Calculated properties

hydroxylated anatase TiO2(001), with 4.7 terminal OH per nm², Si atom (in Cl5Si2; bonded to 2 Cl and Si, and to O of the surface) of the adsorbed product of the step O-H* + Si2Cl6 → O-Si(SiCl3)Cl2* + HCl (SiCl3 = trichlorosilyl), coverage 0.78 per nm² by r2SCAN+rVV10 (remark: the real surface's full reconstruction is left out; the product may have lower forms) → shortest Si–Cl bond 2.03 Å, d_max(Si–Cl) 2.04 Å, d(Si–Si) 2.35 Å, Si(adsorbate)-O(surface) bond distance 1.62 Å, Δz above the uppermost heavy atom of the adsorbate-free surface 1.7 Å
wurtzite ZnO(10-10) hydroxylated to 3.0 terminal and 3.0 bridging OH plus 3.0 adsorbed H2O per nm², Si atom (in Cl3Si; bonded to 3 Cl, and to O of the surface) of the adsorbed product of the step O-H* + SiCl4 → O-SiCl3* + HCl, adsorbed at a surface density of 0.75 × 10¹⁴ per cm² by r2SCAN+rVV10 (remark: the product may have lower forms) → shortest Si–Cl bond 2.03 Å, d_max(Si–Cl) 2.07 Å, Si(adsorbate)-O(surface) bond distance 1.58 Å, Δz above the uppermost heavy atom of the adsorbate-free surface 1.5 Å
amorphous HfO2 with 6.7 F atoms/nm², Si atom (in Cl3Si; bonded to 3 Cl, and to O of the surface) of reacted SiCl4 (split into Cl3Si (on O) and Cl (on Hf)), adsorbed at a surface density of 0.84 × 10¹⁴ per cm² by r2SCAN+rVV10 (remark: one small patch, and a learned potential made the glass; the surface is metastable, as it has a lower form; other products may be lower) → shortest Si–Cl bond 2.01 Å, d_max(Si–Cl) 2.03 Å, Si(adsorbate)-O(surface) bond distance 1.64 Å, Δz above the uppermost heavy atom of the adsorbate-free surface -0.7 Å
hydroxylated (111) surface of bixbyite-type In2O3 with a bridging OH coverage of 3.4 nm⁻², Si atom (in Cl5Si2; bonded to 3 Cl and Si) of the adsorbed product of the step O-H* + Si2Cl6 → O-Si(SiCl3)Cl2* + HCl (SiCl3 = trichlorosilyl), adsorbed at a surface density of 0.56 × 10¹⁴ per cm² by r2SCAN+rVV10 (remark: the product may have lower forms) → shortest Si–Cl bond 2.04 Å, d_max(Si–Cl) 2.13 Å, d(Si–Si) 2.38 Å, Δz above the uppermost heavy atom of the adsorbate-free surface 2.1 Å